PBEsol+DMFT run on akimotoite (magnesium metasilicate) (space group R-3, no. 148), Mn at the Si position, substituted fraction x = 1/8 finished: maximum dynamically screened moment of a d shell in the paramagnetic state = 2.970 μB, instantaneous d-shell moment (maximum over sites) = 3.170 μB